First-principles data

GaAs (F-43m), in shear on (110) along [001], other stresses relaxed by RPBE → true shear stress (at 21% shear strain) 9.05 GPa, true shear stress (at 24.5% shear strain) 9.99 GPa, true shear stress (at 28% shear strain) 10.5 GPa, true shear stress (at 31.5% shear strain) 10.4 GPa
Ta (Im-3m), under a constant hydrostatic pressure of 4 GPa, in shear on (112) along [-1-11], other stresses relaxed, stress and strain counted from the hydrostatic state by RPBE (remark: past the first instability in r2SCAN) → true shear stress (at 17.5% shear strain) 6.37 GPa, true shear stress (at 19.3% shear strain) 6.42 GPa, true shear stress (at 21% shear strain) 6.38 GPa, true shear stress (at 22.8% shear strain) 6.17 GPa, true shear stress (at 24.5% shear strain) 5.70 GPa
NbN (Fm-3m), (001)[110] shear loading, all other σ_ij = 0 by PBEsol (remark: in r2SCAN the structure is unstable, or nearly so, even before it's strained) → true shear stress (at 17.5% shear strain) 11.5 GPa, true shear stress (at 21% shear strain) 13.2 GPa, true shear stress (at 24.5% shear strain) 15.5 GPa, true shear stress (at 28% shear strain) 18.4 GPa, true shear stress (at 31.5% shear strain) 22.0 GPa, true shear stress (at 35% shear strain) 25.6 GPa
AlN (P6₃mc), wurtzite phase, under pure shear stress on the (10-10) plane in the [0001] direction by RPBE → true shear stress (at 1.4% shear strain) 1.54 GPa, true shear stress (at 3.5% shear strain) 3.86 GPa, true shear stress (at 7% shear strain) 7.68 GPa, true shear stress (at 10.5% shear strain) 11.4 GPa, true shear stress (at 14% shear strain) 15.0 GPa, true shear stress (at 17.5% shear strain) 18.3 GPa
TiN (Fm-3m), (001)[110] shear loading, all other σ_ij = 0 by RPBE → true shear stress (at 21% shear strain) 29.6 GPa, true shear stress (at 24.5% shear strain) 31.6 GPa, true shear stress (at 28% shear strain) 31.9 GPa, true shear stress (at 29.8% shear strain) 31.3 GPa, true shear stress (at 31.5% shear strain) 30.3 GPa
Si (Fd-3m), ordered alloy with Sn substituting for 1 of 16 Si atoms, Si₁₅Sn (F-43m), uncharged cell, pure shear stress on (111) along [11-2], other stresses zero by RPBE → true shear stress (at 21% shear strain) 6.37 GPa, true shear stress (at 24.5% shear strain) 6.65 GPa, true shear stress (at 28% shear strain) 6.83 GPa, true shear stress (at 31.5% shear strain) 6.85 GPa, true shear stress (at 35% shear strain) 6.61 GPa
SiC (P63mc), 4H polytype, in shear on (11-22) along [11-2-3], other stresses relaxed by PBEsol → true shear stress (at 1.4% shear strain) 2.47 GPa, true shear stress (at 3.5% shear strain) 6.30 GPa, true shear stress (at 7% shear strain) 12.9 GPa, true shear stress (at 10.5% shear strain) 19.9 GPa, true shear stress (at 14% shear strain) 26.9 GPa, true shear stress (at 17.5% shear strain) 33.9 GPa
W (Im-3m), in shear on (110) along [1-10], other stresses relaxed by RPBE → true shear stress (at 17.5% shear strain) 17.8 GPa, true shear stress (at 19.2% shear strain) 17.4 GPa, true shear stress (at 21% shear strain) 16.5 GPa
Ti (P6₃/mmc), (0001)[1-100] shear loading, all other σ_ij = 0 by RPBE (remark: in r2SCAN the structure is unstable, or nearly so, even before it's strained; sensitive to the electronic smearing) → true shear stress (at 1.4% shear strain) 0.63 GPa, true shear stress (at 3.5% shear strain) 1.57 GPa, true shear stress (at 7% shear strain) 3.01 GPa, true shear stress (at 10.5% shear strain) 4.19 GPa, true shear stress (at 14% shear strain) 5.06 GPa, true shear stress (at 17.5% shear strain) 5.45 GPa
InP (F-43m), ordered alloy with S on 1 of 8 P sites, neutral In8P7S cell of symmetry F-43m, in shear on (111) along [11-2], other stresses relaxed by RPBE → true shear stress (at 42% shear strain) 3.09 GPa, true shear stress (at 45.5% shear strain) 3.07 GPa, true shear stress (at 47.2% shear strain) 3.06 GPa, true shear stress (at 49% shear strain) 2.90 GPa
MoSi₂ (I4/mmm), C11b crystal, shear plane (001), shear direction [110], cell otherwise free to relax by PBEsol → true shear stress (at 1.4% shear strain) 2.88 GPa, true shear stress (at 3.5% shear strain) 7.20 GPa, true shear stress (at 7% shear strain) 14.1 GPa, true shear stress (at 10.5% shear strain) 20.4 GPa, true shear stress (at 14% shear strain) 25.9 GPa, true shear stress (at 17.5% shear strain) 30.7 GPa
ZrN (Fm-3m), (111)[11-2] shear loading, all other σ_ij = 0 by RPBE (remark: past the first instability in r2SCAN) → true shear stress (at 49% shear strain) 34.8 GPa
C (P63/mmc), graphitic structure, in shear on (0001) along [1-100], other stresses relaxed by r2SCAN+rVV10 (remark: so low a stress is rough, and there may be a later peak; past the peak, where the crystal may have given way) → true shear stress (at 7% shear strain) 0.19 GPa
CoSi2 (Fm-3m), fluorite-type structure, in shear on (111) along [-1-12], other stresses relaxed by RPBE (remark: past the first instability in r2SCAN) → true shear stress (at 35% shear strain) 15.9 GPa, true shear stress (at 38.5% shear strain) 16.5 GPa, true shear stress (at 40.2% shear strain) 16.5 GPa, true shear stress (at 42% shear strain) 11.5 GPa
NbLiO₃ (R3c), LiNbO₃ prototype, fully relaxed shear in the (01-12)[0-111] slip system by r²SCAN → true shear stress (at 16.6% shear strain) 10.6 GPa, true shear stress (at 17.5% shear strain) 10.5 GPa, true shear stress (at 17.9% shear strain) 10.1 GPa, true shear stress (at 18.4% shear strain) 9.56 GPa, true shear stress (at 19.2% shear strain) 8.16 GPa, true shear stress (at 21% shear strain) 6.09 GPa
Ru (P63/mmc), in shear on (11-22) along [11-2-3], other stresses relaxed by RPBE → true shear stress (at 19.2% shear strain) 20.7 GPa, true shear stress (at 21% shear strain) 19.1 GPa
Al (Fm-3m), relaxed (111)[11-2] shear, constant hydrostatic P = 4 GPa, stress and strain measured from the pressurized state by RPBE → true shear stress (at 1.4% shear strain) 0.47 GPa, true shear stress (at 3.5% shear strain) 1.15 GPa, true shear stress (at 7% shear strain) 2.22 GPa, true shear stress (at 10.5% shear strain) 2.93 GPa, true shear stress (at 14% shear strain) 3.40 GPa
ScAl₃ (Pm-3m), L12 structure, in shear on (111) along [1-10], other stresses relaxed by PBEsol → true shear stress (at 19.7% shear strain) 7.74 GPa, true shear stress (at 21% shear strain) 7.72 GPa, true shear stress (at 21.9% shear strain) 7.61 GPa, true shear stress (at 22.8% shear strain) 7.30 GPa, true shear stress (at 24.5% shear strain) 6.17 GPa
TaN (P-6m2), WC prototype, fully relaxed shear in the (0001)[2-1-10] slip system by r²SCAN → true shear stress (at 1.4% shear strain) 3.51 GPa, true shear stress (at 3.5% shear strain) 8.72 GPa, true shear stress (at 7% shear strain) 17.0 GPa, true shear stress (at 10.5% shear strain) 24.4 GPa, true shear stress (at 14% shear strain) 30.7 GPa
Ge (Fd-3m), ordered alloy with Sn substituting for 1 of 2 Ge atoms, GeSn (F-43m), uncharged cell, pure shear stress on (111) along [11-2], other stresses zero by r²SCAN → true shear stress (at 21% shear strain) 3.91 GPa, true shear stress (at 24.5% shear strain) 3.98 GPa, true shear stress (at 28% shear strain) 3.92 GPa, true shear stress (at 31.5% shear strain) 3.81 GPa
AlRu (Pm-3m), (110)[1-10] shear loading, all other σ_ij = 0 by PBEsol → true shear stress (at 1.4% shear strain) 1.21 GPa, true shear stress (at 3.5% shear strain) 3.05 GPa, true shear stress (at 7% shear strain) 6.14 GPa, true shear stress (at 10.5% shear strain) 9.27 GPa, true shear stress (at 14% shear strain) 12.3 GPa, true shear stress (at 17.5% shear strain) 15.0 GPa
ZnO (P6₃mc), wurtzite phase, under pure shear stress on the (10-10) plane in the [-12-10] direction by RPBE → true shear stress (at 1.4% shear strain) 0.57 GPa, true shear stress (at 3.5% shear strain) 1.43 GPa, true shear stress (at 7% shear strain) 2.81 GPa, true shear stress (at 10.5% shear strain) 4.11 GPa, true shear stress (at 14% shear strain) 5.27 GPa, true shear stress (at 17.5% shear strain) 6.25 GPa
SiO2 (P3121), α-quartz structure, in shear on (0001) along [-12-10], other stresses relaxed by RPBE (remark: the indices depend on the axes' setting, which may be turned 180° about c from the usual one) → true shear stress (at 10.5% shear strain) 5.32 GPa
Ir (Fm-3m), (111)[1-10] shear loading, all other σ_ij = 0 by r²SCAN (remark: past the first instability in r2SCAN) → true shear stress (at 12.2% shear strain) 21.5 GPa, true shear stress (at 14% shear strain) 22.5 GPa, true shear stress (at 15.8% shear strain) 22.3 GPa, true shear stress (at 17.5% shear strain) 21.2 GPa